First-principles data

YNbO4 in Cmmm, at 7.5 GPa / DFT-LDA / electron band mass 0.83 m_e